Simulation summary

Crystal; Space group; Case; Functional; Density of states within about 0.2 eV of the Fermi level [states/eV per atom]
GaV2C; P63/mmc; uniaxially strained by +1% along [1-100], zero transverse strain; DFT-HSE06; 0.434
TiMoPdSi3; Amm2; -; OFR2; 0.616